## amorphous Ga-Zn oxide (Ga:Zn = 1:1), Ga atom (bonded to 4 O; 3.41 Å from the defect) at interstitial H (charge -1; as H on metal; nearest metals Ga at 1.6 Å, Ga at 2.5 Å, Zn at 2.7 Å, Ga at 2.8 Å and Zn at 3.0 Å)
DFT-r2SCAN results
remark: such values missed their lab check; a learned potential made the glass; usually not the lowest form at this charge; includes a lasting rearrangement of the glass
⁷¹Ga quadrupole coupling constant (C_Q): 20.1 MHz
electric field gradient asymmetry parameter: 0.31

## non-crystalline In–Ga–Zn oxide with [In]:[Ga]:[Zn] = 1:1:4, Ga atom (bonded to 4 O at 1.82 to 1.88 Å), defect-free, quenched sample 5
DFT-r2SCAN results
remark: such values missed their lab check; a learned potential made the glass
⁷¹Ga quadrupole coupling constant (C_Q): 10.7 MHz
electric field gradient asymmetry parameter: 0.82

## amorphous In-Ga oxide (In:Ga = 1:2), Ga atom (bonded to 5 O; 2.80 Å from the defect) at interstitial H (charge -1; as a hydroxyl; nearest metals Ga at 2.4 Å, Ga at 2.5 Å, Ga at 2.7 Å, Ga at 2.8 Å and In at 3.2 Å)
HSE06 on r2SCAN geometries results
remark: such values missed their lab check; a learned potential made the glass; it may ionize in a larger cell; metals trap two of the electrons, and in HSE06 such forms are almost never as stable as charge +1
⁷¹Ga quadrupole coupling constant (C_Q): -23.7 MHz

## amorphous Ga-Zn oxide (Ga:Zn = 2:1), Ga atom (with a share of the trapped electrons; neighbours O at 1.87, 1.90 and 1.96 Å; nearest metal Zn at 2.71 Å; 2.79 Å from the defect) at interstitial H (charge -1; as a hydroxyl; nearest metals Zn at 2.3 Å, Ga at 2.4 Å, Ga at 2.5 Å, Ga at 2.7 Å and Ga at 2.8 Å)
HSE06 on r2SCAN geometries results
remark: such values missed their lab check; a learned potential made the glass; metals trap two of the electrons; includes a lasting rearrangement of the glass; the sign means little, as η is near 1
⁷¹Ga quadrupole coupling constant (C_Q): 16.2 MHz
electric field gradient asymmetry parameter: 0.88